chalcopyrite CdSnAs2 [I-42d], elements: As and Cd by r2SCAN+rVV10 → energy of the cheapest swap of As and Cd 2.53 eV